Simulation summary

## polar orthorhombic (Pca21) HfO₂ with La on 6.25% of the cation sites and compensating vacancies on 1.56% of the O sites, at zero stress, one Hf₃₀La₂O₆₃ SQS realization, spatially uniform switching, roles of polar and spacer layers exchanged
DFT (PBEsol) results
remark: the same calculation in r2SCAN+rVV10 missed its lab check; another path to the same state is lower; real films switch at far lower fields
intrinsic coercive field for forward switching, from the steepest slope of the energy path: 14.4 MV/cm
intrinsic Ec from the steepest slope of the path (backward): 10.4 MV/cm

## Ge-doped o-ZrO₂ (Pca2₁) at 12.5% of the cation sites, with the dopants layered in successive adjacent cation planes perpendicular to a, unclamped Zr₂₈Ge₄O₆₄ supercell, homogeneous polarization inversion via centrosymmetric Pbcm, O shifting across the cation planes
r2SCAN+rVV10 results
remark: this method missed its lab check; real films switch at far lower fields
intrinsic coercive field for forward switching, from the steepest slope of the energy path: 15.3 MV/cm
intrinsic Ec from the steepest slope of the path (backward): 15.5 MV/cm

## polar orthorhombic (Pca21) HfO2 with Te on 6.25% of the cation sites, stress-free, one quasi-random Hf30Te2O64 cell, uniform polarization reversal through the tetragonal structure
DFT (PBEsol) results
remark: the same calculation in r2SCAN+rVV10 missed its lab check; the tetragonal structure is distorted; real films switch at far lower fields
intrinsic coercive field for forward switching, from the steepest slope of the energy path: 22.0 MV/cm
intrinsic Ec from the steepest slope of the path (backward): 22.2 MV/cm

## polar orthorhombic (Pca21) HfO2 with Ce on 6.25% of the cation sites, (001) film at -3% biaxial strain, one quasi-random Hf30Ce2O64 cell, uniform polarization reversal with oxygen crossing the cation planes, through Pbcm
DFT (r2SCAN) results
remark: the same calculation in r2SCAN+rVV10 missed its lab check; real films switch at far lower fields
intrinsic coercive field for forward switching, from the steepest slope of the energy path: 19.4 MV/cm
intrinsic Ec from the steepest slope of the path (backward): 19.3 MV/cm

## wurtzite AlN alloyed with Ca and Ta at 8.33% and 4.17% of the cation sites, respectively, 0 GPa, one Al₄₂Ca₄Ta₂N₄₈ quasirandom supercell, spatially uniform +P to −P switching through P6_3/mmc
DFT (r2SCAN) results
remark: the same calculation in r2SCAN+rVV10 missed its lab check; real films switch at far lower fields
intrinsic coercive field for forward switching, from the steepest slope of the energy path: 25.8 MV/cm
intrinsic Ec from the steepest slope of the path (backward): 26.0 MV/cm

## polar orthorhombic (Pca21) Hf0.5Zr0.5O2 with Ca on 6.25% of the cation sites and Nb on 12.5% of the cation sites, stress-free, one quasi-random Hf13Zr13Nb4Ca2O64 cell, uniform polarization reversal with the polar and spacer layers swapping roles
DFT-LDA results
remark: the same calculation in r2SCAN+rVV10 missed its lab check; real films switch at far lower fields
intrinsic coercive field for forward switching, from the steepest slope of the energy path: 10.0 MV/cm
intrinsic Ec from the steepest slope of the path (backward): 11.0 MV/cm

## polar orthorhombic (Pca21) ZrO₂ with Sc on 6.25% of the cation sites and compensating vacancies on 1.56% of the O sites, 0% biaxially strained (001) film, disorder represented by a single Zr₃₀Sc₂O₆₃ SQS, concerted polarization flip, polar and spacer layers exchanging roles
DFT (PBEsol) results
remark: the same calculation in r2SCAN+rVV10 missed its lab check; real films switch at far lower fields
intrinsic coercive field for forward switching, from the steepest slope of the energy path: 8.1 MV/cm
intrinsic Ec from the steepest slope of the path (backward): 6.6 MV/cm

## polar orthorhombic (Pca21) ZrO₂ with Lu on 12.5% of the cation sites and compensating vacancies on 3.12% of the O sites, stress-free, single Zr₂₈Lu₄O₆₂ special quasirandom structure, collective polarization reversal through the nonpolar tetragonal intermediate
r2SCAN+rVV10 results
remark: this method missed its lab check; the path passes a structure below both polar states; real films switch at far lower fields
intrinsic coercive field for forward switching, from the steepest slope of the energy path: 7.4 MV/cm
intrinsic Ec from the steepest slope of the path (backward): 8.1 MV/cm

## polar orthorhombic Hf₀.₅Zr₀.₅O₂ whose cation sites are 3.12% La and 3.12% Al, with 1.56% of the O sites vacant to compensate, cell relaxed to zero stress, single Hf₁₅Zr₁₅LaAlO₆₃ SQS, all units switched together through Pbcm, oxygen penetrating the cation planes
DFT (r2SCAN) results
remark: the same calculation in r2SCAN+rVV10 missed its lab check; real films switch at far lower fields
intrinsic coercive field for forward switching, from the steepest slope of the energy path: 18.3 MV/cm
intrinsic Ec from the steepest slope of the path (backward): 15.4 MV/cm

## cation–anion codoped Pca2₁ ZrO₂ (Y on 12.5% of cation sites, F on 6.25% of anion sites), stress-free, single Zr₂₈Y₄O₆₀F₄ special quasirandom structure, collective polarization reversal through the nonpolar tetragonal intermediate
DFT-LDA results
remark: the same calculation in r2SCAN+rVV10 missed its lab check; the tetragonal structure is distorted; real films switch at far lower fields
intrinsic coercive field for forward switching, from the steepest slope of the energy path: 15.6 MV/cm
intrinsic Ec from the steepest slope of the path (backward): 14.2 MV/cm

## polar orthorhombic (Pca21) Hf₀.₅Zr₀.₅O₂ with Sc on 6.25% of the cation sites and compensating vacancies on 1.56% of the O sites, (111) film, +1% biaxial strain, Hf₁₅Zr₁₅Sc₂O₆₃ SQS cell, homogeneous polarization switching via Pbcm with O crossing the cation planes
r2SCAN+rVV10 results
remark: this method missed its lab check; real films switch at far lower fields
intrinsic coercive field for forward switching, from the steepest slope of the energy path: 17.3 MV/cm
intrinsic Ec from the steepest slope of the path (backward): 17.1 MV/cm

## wurtzite AlN:Hf with 18.8% cation-site substitution and 6.25% of cation sites vacant for charge compensation, 0 GPa, one Al₃₆Hf₉N₄₈ quasirandom supercell, spatially uniform +P to −P switching through P6_3/mmc
DFT (PBEsol) results
remark: the same calculation in r2SCAN+rVV10 missed its lab check; real films switch at far lower fields
intrinsic coercive field for forward switching, from the steepest slope of the energy path: 10.0 MV/cm
intrinsic Ec from the steepest slope of the path (backward): 11.4 MV/cm

## Nb-substituted orthorhombic Pca2_1 Hf₀.₅Zr₀.₅O₂ (Nb on 12.5% of cation sites) compensated by vacancies on 3.12% of cation sites, cell relaxed to zero stress, single Zr₁₄Hf₁₃Nb₄O₆₄ SQS, all units switched together through Pbcm, oxygen penetrating the cation planes
DFT-LDA results
remark: the same calculation in r2SCAN+rVV10 missed its lab check; real films switch at far lower fields
intrinsic coercive field for forward switching, from the steepest slope of the energy path: 18.6 MV/cm
intrinsic Ec from the steepest slope of the path (backward): 19.2 MV/cm

## V-substituted orthorhombic Pca2_1 ZrO₂ (V on 12.5% of cation sites) compensated by vacancies on 3.12% of cation sites, cell relaxed to zero stress, single Zr₂₇V₄O₆₄ SQS, all units switched together through Pbcm, oxygen penetrating the cation planes
DFT-LDA results
remark: the same calculation in r2SCAN+rVV10 missed its lab check; real films switch at far lower fields
intrinsic coercive field for forward switching, from the steepest slope of the energy path: 18.0 MV/cm
intrinsic Ec from the steepest slope of the path (backward): 30.8 MV/cm

## Sn-doped polar orthorhombic Hf₀.₅Zr₀.₅O₂ (Pca2₁) with Sn on 18.8% of cation sites, stress-free, single Hf₁₃Zr₁₃Sn₆O₆₄ special quasirandom structure, collective polarization reversal through the nonpolar tetragonal intermediate
r2SCAN+rVV10 results
remark: this method missed its lab check; real films switch at far lower fields
intrinsic coercive field for forward switching, from the steepest slope of the energy path: 15.5 MV/cm
intrinsic Ec from the steepest slope of the path (backward): 14.1 MV/cm

## wurtzite GaN with Ca on 25% of the cation sites and Si on 25% of the cation sites, stress-free, one quasi-random Ga24Ca12Si12N48 cell, uniform polarization reversal through the layered hexagonal structure
r2SCAN+rVV10 results
remark: this method missed its lab check; real films switch at far lower fields
intrinsic coercive field for forward switching, from the steepest slope of the energy path: 36.8 MV/cm
intrinsic Ec from the steepest slope of the path (backward): 47.2 MV/cm

## wurtzite-type AlN with In substituting 8.33% of the cations in c-axis-oriented columns, zero stress, Al₄₄In₄N₄₈ supercell, homogeneous polarization switching via the layered hexagonal phase
DFT-LDA results
remark: the same calculation in r2SCAN+rVV10 missed its lab check; real films switch at far lower fields
intrinsic coercive field for forward switching, from the steepest slope of the energy path: 33.0 MV/cm
intrinsic Ec from the steepest slope of the path (backward): 33.0 MV/cm

## polar orthorhombic (Pca21) Hf₀.₅Zr₀.₅O₂ with Sm on 6.25% of the cation sites and compensating vacancies on 1.56% of the O sites, at zero stress, one Hf₁₅Zr₁₅Sm₂O₆₃ SQS realization, spatially uniform switching, roles of polar and spacer layers exchanged
r2SCAN+rVV10 results
remark: this method missed its lab check; real films switch at far lower fields
intrinsic coercive field for forward switching, from the steepest slope of the energy path: 10.7 MV/cm
intrinsic Ec from the steepest slope of the path (backward): 7.4 MV/cm

## Ga-substituted wurtzite Al₀.₈₃Sc₀.₁₇N (33.3% cation-site substitution), 0 GPa, one Al₂₄Ga₁₆Sc₈N₄₈ quasirandom supercell, spatially uniform +P to −P switching through P6_3/mmc
DFT (PBEsol) results
remark: the same calculation in r2SCAN+rVV10 missed its lab check; real films switch at far lower fields
intrinsic coercive field for forward switching, from the steepest slope of the energy path: 24.6 MV/cm
intrinsic Ec from the steepest slope of the path (backward): 24.4 MV/cm

## polar orthorhombic (Pca21) ZrO₂ with 6.25% Ge on the cation sites, the dopants filling adjacent cation planes in turn, normal to the b axis, uniform P → −P switching, polar ↔ spacer layer conversion, unstressed Zr₃₀Ge₂O₆₄ cell
DFT (r2SCAN) results
remark: the same calculation in r2SCAN+rVV10 missed its lab check; real films switch at far lower fields
intrinsic coercive field for forward switching, from the steepest slope of the energy path: 7.4 MV/cm
intrinsic Ec from the steepest slope of the path (backward): 7.4 MV/cm

## polar orthorhombic (Pca21) ZrO2 with Ba on 3.12% of the cation sites and compensating vacancies on 1.56% of the O sites, (001) film at -1% biaxial strain, one quasi-random Zr31BaO63 cell, uniform polarization reversal with oxygen crossing the cation planes, through Pbcm
DFT (r2SCAN) results
remark: the same calculation in r2SCAN+rVV10 missed its lab check; real films switch at far lower fields
intrinsic coercive field for forward switching, from the steepest slope of the energy path: 16.7 MV/cm
intrinsic Ec from the steepest slope of the path (backward): 15.3 MV/cm

## Lu/Ta co-substituted Pca2₁ HfO₂ (Lu on 12.5% of cation sites, Ta on 12.5% of cation sites), stress-free, single Hf₂₄Lu₄Ta₄O₆₄ special quasirandom structure, collective polarization reversal through the nonpolar tetragonal intermediate
DFT (r2SCAN) results
remark: the same calculation in r2SCAN+rVV10 missed its lab check; real films switch at far lower fields
intrinsic coercive field for forward switching, from the steepest slope of the energy path: 14.3 MV/cm
intrinsic Ec from the steepest slope of the path (backward): 15.8 MV/cm

## polar orthorhombic (Pca21) Hf₀.₅Zr₀.₅O₂ with Mg on 3.12% of the cation sites and compensating vacancies on 1.56% of the O sites, (001) film, -1% biaxial strain, Zr₁₆Hf₁₅MgO₆₃ SQS cell, homogeneous polarization switching via Pbcm with O crossing the cation planes
DFT (PBEsol) results
remark: the same calculation in r2SCAN+rVV10 missed its lab check; real films switch at far lower fields
intrinsic coercive field for forward switching, from the steepest slope of the energy path: 17.4 MV/cm
intrinsic Ec from the steepest slope of the path (backward): 17.3 MV/cm

## Ga/Nb co-substituted Pca2₁ Hf₀.₅Zr₀.₅O₂ (Ga on 12.5% of cation sites, Nb on 12.5% of cation sites), stress-free, single Hf₁₂Zr₁₂Ga₄Nb₄O₆₄ special quasirandom structure, collective polarization reversal through the nonpolar tetragonal intermediate
r2SCAN+rVV10 results
remark: this method missed its lab check; the tetragonal structure is distorted; real films switch at far lower fields
intrinsic coercive field for forward switching, from the steepest slope of the energy path: 5.5 MV/cm
intrinsic Ec from the steepest slope of the path (backward): 23.7 MV/cm

## Ce-doped polar orthorhombic HfO₂ (Pca2₁) with Ce on 9.38% of cation sites, stress-free, single Hf₂₉Ce₃O₆₄ special quasirandom structure, collective polarization reversal through the nonpolar tetragonal intermediate
DFT (r2SCAN) results
remark: the same calculation in r2SCAN+rVV10 missed its lab check; real films switch at far lower fields
intrinsic coercive field for forward switching, from the steepest slope of the energy path: 15.6 MV/cm
intrinsic Ec from the steepest slope of the path (backward): 14.3 MV/cm

## wurtzite AlN with Yb on 25% of the cation sites, stress-free, one quasi-random Al36Yb12N48 cell, uniform polarization reversal through the layered hexagonal structure
DFT-LDA results
remark: the same calculation in r2SCAN+rVV10 missed its lab check; real films switch at far lower fields
intrinsic coercive field for forward switching, from the steepest slope of the energy path: 20.6 MV/cm
intrinsic Ec from the steepest slope of the path (backward): 19.0 MV/cm

## polar orthorhombic (Pca21) Hf0.5Zr0.5O2 with La on 6.25% of the cation sites and compensating vacancies on 1.56% of the O sites, (111) film at +2% biaxial strain, one quasi-random Hf15Zr15La2O63 cell, uniform polarization reversal with oxygen crossing the cation planes, through Pbcm
r2SCAN+rVV10 results
remark: this method missed its lab check; real films switch at far lower fields
intrinsic coercive field for forward switching, from the steepest slope of the energy path: 17.8 MV/cm
intrinsic Ec from the steepest slope of the path (backward): 16.1 MV/cm

## wurtzite Al₀.₆₇Sc₀.₃₃N:Ti with 6.25% cation-site substitution and 2.08% of cation sites vacant for charge compensation, 0 GPa, one Al₂₈Sc₁₆Ti₃N₄₈ quasirandom supercell, spatially uniform +P to −P switching through P6_3/mmc
DFT (PBEsol) results
remark: the same calculation in r2SCAN+rVV10 missed its lab check; real films switch at far lower fields
intrinsic coercive field for forward switching, from the steepest slope of the energy path: 3.7 MV/cm
intrinsic Ec from the steepest slope of the path (backward): 2.9 MV/cm

## Ce-doped polar orthorhombic Hf₀.₅Zr₀.₅O₂ (Pca2₁) with Ce on 12.5% of cation sites, stress-free, single Hf₁₄Zr₁₄Ce₄O₆₄ special quasirandom structure, collective polarization reversal through the nonpolar tetragonal intermediate
DFT (PBEsol) results
remark: the same calculation in r2SCAN+rVV10 missed its lab check; real films switch at far lower fields
intrinsic coercive field for forward switching, from the steepest slope of the energy path: 9.9 MV/cm
intrinsic Ec from the steepest slope of the path (backward): 9.2 MV/cm

## polar orthorhombic (Pca21) HfO2 with Ca on 3.12% of the cation sites and compensating vacancies on 1.56% of the O sites, (001) film at +1% biaxial strain, one quasi-random Hf31CaO63 cell, uniform polarization reversal with oxygen crossing the cation planes, through Pbcm
r2SCAN+rVV10 results
remark: this method missed its lab check; real films switch at far lower fields
intrinsic coercive field for forward switching, from the steepest slope of the energy path: 18.1 MV/cm
intrinsic Ec from the steepest slope of the path (backward): 18.0 MV/cm

## wurtzite GaN with Y on 33.3% of the cation sites, (0001) film at +3% biaxial strain, one quasi-random Ga32Y16N48 cell, uniform polarization reversal through the layered hexagonal structure
DFT (r2SCAN) results
remark: the same calculation in r2SCAN+rVV10 missed its lab check; real films switch at far lower fields
intrinsic coercive field for forward switching, from the steepest slope of the energy path: 21.6 MV/cm
intrinsic Ec from the steepest slope of the path (backward): 21.7 MV/cm

## Lu-substituted wurtzite AlN (33.3% cation-site substitution), uniform switching path through layered-hexagonal, (0001) film, ε_biax = -2%, one quasirandom Al₃₂Lu₁₆N₄₈ cell
r2SCAN+rVV10 results
remark: this method missed its lab check; real films switch at far lower fields
intrinsic coercive field for forward switching, from the steepest slope of the energy path: 37.4 MV/cm
intrinsic Ec from the steepest slope of the path (backward): 37.6 MV/cm